Simulation summary

| compound | system | functional | remark | result |
|---|---|---|---|---|
| Co(CO)2* ⟶ Co(CO)* + CO* on Al/Co-terminated CoAl(110) with a prior CO areal density of 6.6 per nm² | surface cell area 0.91 nm² | r2SCAN+rVV10//rev-vdW-DF2 | this method puts whole depositions too far uphill; the energy of spin polarization is rev-vdW-DF2's; the program warned about an electronic state; the layer rearranges into a higher form than its reference, and a lower one may exist; the slab's lower magnetic state isn't used | reaction energy relative to isolated adsorbed species, without coadsorbate interactions 0.24 eV |
| α-cristobalite SiO2(101) with 4.9 single silanols per nm² | reaction O-SiH(NMe2)2* + OH → O-SiH(NMe2)(NMeCH2)* + H2O (hydrogen abstraction by a radical; following O-H* + SiH(NMe2)3 → O-SiH(NMe2)2* + HNMe2; the grafted Si is bonded to one O of the surface), 1.63 nm² cell | HSE06-D3(BJ)//r2SCAN+rVV10 | not checked against measurements | ΔE_rxn (separated reactants → separated products) -1.10 eV; pre-desorption reaction energy E_rxn (vs. separated reactants) -1.85 eV; ΔE for desorption of the volatile product 0.74 eV |
| SiI2OCH3* decomposition to CH3O* and SiI2* over the Si-terminated (210) facet of HfSi (lattice parameters ordered b < c < a) | - | r2SCAN+rVV10//rev-vdW-DF2 | not checked against measurements | reaction energy relative to isolated adsorbed species, without coadsorbate interactions -0.02 eV |
| hydroxylated (111) surface of bixbyite-type In2O3, bearing 3.4 bridging OH groups per square nanometre | reaction O-H* + O-In(NMe2)2* → (O)2In(NMe2)* + HNMe2 (later ligand exchange; following O-H* + In(NMe2)3 → O-In(NMe2)2* + HNMe2; the grafted In is bonded to two O of the surface), 1.78 nm² surface cell | r2SCAN+rVV10 | not checked against measurements | energy of reaction to the separated products, best of the sites examined 1.60 eV; reaction energy with products still adsorbed 0.00 eV |
| dissociation of MoN(PF3)2* into MoN(PF3)* and PF3* on Mo/N-terminated β-Mo2N(001) | - | r2SCAN+rVV10//rev-vdW-DF2 | this method puts whole depositions too far uphill; a ligand is bound by another atom than usual | reaction energy relative to isolated adsorbed species, without coadsorbate interactions 0.04 eV |
| reaction HfCpNCl2* → HfCpNCl* + Cl* on Hf/N-terminated HfN(100) | - | rev-vdW-DF2 | this method puts whole depositions too far uphill | reaction energy relative to isolated adsorbed species, without coadsorbate interactions -0.23 eV |
| reaction MoHCp2* → MoH(Cp)* + (Cp)* on Si-terminated Mo5Si3(110) | - | optB88-vdW//rev-vdW-DF2 | this method puts whole depositions too far uphill | reaction energy relative to isolated adsorbed species, without coadsorbate interactions -0.98 eV |
| dissociation of adsorbed SiH2Cl2 into SiHCl2* and H* on Si-terminated NiSi2(111) bearing 5.2 CH2CHCH2 per nm² | surface cell area 1.15 nm² | RPBE//rev-vdW-DF2 | not checked against measurements; the surface itself rearranges; the layer has a lower arrangement that the search missed; the search may have missed a lower arrangement of the layer | reaction energy relative to isolated adsorbed species, without coadsorbate interactions 0.91 eV |
| a-InGaZnO4 | reaction In-O + NH3 → In-NH2 + H-O of one molecule with one In-O bond, for one 2.19 Å bond chosen as representative, with 6 O around the In under attack and 4 In around the leaving O, at 108°, 112° and 139° to the bond | r2SCAN+rVV10 | this method missed its lab check on reaction energies; a learned potential made the glass; other bonds change too; the search is unsure in glasses with a metal; the attacked bond doesn't fully break | energy of the product minus that of the free molecule plus the empty glass 1.63 eV |
| reaction Rh(MeCp)(chd)* + O* → Rh(chd)* + cyclo[C(CH3)(O)CHCHCHCH]* on Rh(100) | chd: 1,3-cyclohexadiene | RPBE//rev-vdW-DF2 | this method puts whole depositions too far uphill; an adsorbed state has a lower form, perhaps behind a barrier | reaction energy relative to isolated adsorbed species, without coadsorbate interactions -1.35 eV |
| Ni(cyclo[CCHCHCHCH])* → Ni* + cyclo[CCHCHCHCH]* on Al-terminated Ni2Al3(10-11) | - | r2SCAN+rVV10//rev-vdW-DF2 | this method puts whole depositions too far uphill | reaction energy relative to isolated adsorbed species, without coadsorbate interactions 0.84 eV |
| reaction MoH2Cp2* → MoH2(cyclo[CCHCHCHCH])(Cp)* + H* on Mo(111) | - | r2SCAN+rVV10//rev-vdW-DF2 | this method puts whole depositions too far uphill; an adsorbate's ring lies on the surface, and has nearly left its metal | reaction energy relative to isolated adsorbed species, without coadsorbate interactions -0.39 eV |